Simulation summary

compound & symmetry & system & theory & result & lab value \\
\hline
WS2 & - & sheet, +3% biaxial strain in its plane & GFN1-xTB (tight binding) & lowest zone-centre optic mode frequency (negative when imaginary) 295.8 cm⁻¹ & - \\
Al$_2$O$_3$ & R$\bar{3}$, rhombohedral & +2% uniaxial strain along [0001] & PBE+D3(BJ) & lowest zone-centre optic mode frequency (negative when imaginary) 265.7 cm⁻¹; direction-averaged optical dielectric constant 3.146; mean long-wavelength refractive index 1.774; birefringence (n$_e$ − n$_o$) -0.034 & unstrained Al2O3 (corundum, R-3c): refractive index = 1.77 (298 K), size of the birefringence = 0.008 (ruby and sapphire varieties); unstrained Al2O3 (phase not stated): electronic permittivity = 3.1 \\
CsW$_2$N$_6$ & Fd$\bar{3}$m, cubic & - & PET-MAD-S 1.6 (machine-learned potential) & lowest zone-centre optic mode frequency (negative when imaginary) -313.2 cm⁻¹ & - \\
GeSi$_2$ & C2/m, monoclinic & +1.2% uniaxial strain along [100] & DFT-PBEsol & lowest zone-centre optic mode frequency (negative when imaginary) 97.82 cm⁻¹ & - \\
CsKAgScCl6 & P4/nmm & - & PET-MAD-S 1.6 (machine-learned potential) & lowest zone-centre optic mode frequency (negative when imaginary) -38.76 cm⁻¹ & - \\
Fe$_6$CoPt & Amm2, orthorhombic & - & EAM (force field) & lowest zone-centre optic mode frequency (negative when imaginary) 97.10 cm⁻¹ & - \\
In4Ga4As7Sb & Amm2 & - & PET-OMat-S (machine-learned potential) & lowest zone-centre optic mode frequency (negative when imaginary) 43.48 cm⁻¹ & - \\
SrMgOsO4 & I4mm & - & MACE-MPA-0 (machine-learned potential) & lowest zone-centre optic mode frequency (negative when imaginary) -213.9 cm⁻¹ & - \\